Simulation summary

At the optB88-vdW level, rhombohedral Cd4 Se1 Te3 (R3m, #160) shows a theoretical electronic band gap of 0.2 eV.
According to HSE06@PBE, monoclinic O4 Si1 Sn1 (C2, #5) (ε_[001] = -1%, uniaxial) has a theoretical electronic band gap of 4.7 eV.
According to vdW-DF-cx, hexagonal Mo1 P3 Ta1 W1 (P-6m2, #187) has a theoretical electronic band gap of 0.0 eV.
According to HSE06@PBE, t-HfO2 (+4.5% (001) biaxial strain, out-of-plane dimension fixed) has a theoretical electronic band gap of 5.8 eV. In the lab, unstrained HfO2 (monoclinic, P21/c) shows a band gap of 6.0 eV (approximate).
At the PBE+D3(BJ) level, orthorhombic Cl (Cmce, #64) shows a theoretical electronic band gap of 0.0 eV.
According to GW (G0W0 from PBE), rhombohedral Al2 O3 (R-3, #148) (ε_[0001] = -1%, uniaxial) has a theoretical electronic band gap of 8.6 eV. In the lab, unstrained Al2 O3 (sapphire, R-3c) shows a band gap of 9.0 eV (300 K).
At the PBEsol level, monoclinic Co1 Pt1 Si2 (P2_1, #4) shows a theoretical electronic band gap of 0.0 eV.
According to GW (G0W0 from PBE), cubic Pt1 Sn1 Ti1 (F-43m, #216) (in the TiPtGe lattice) has a theoretical electronic band gap of 1.2 eV.